First-principles data

We ran EAM (force field) on CoAl7 (P-6m2, #187) (remark: doubtful: it relaxed to a cell whose proportions differ from the given one's by over 8%) and found that its frequency of the lowest Γ-point optical mode (negative values denote imaginary frequencies) is 41.42 cm^-1.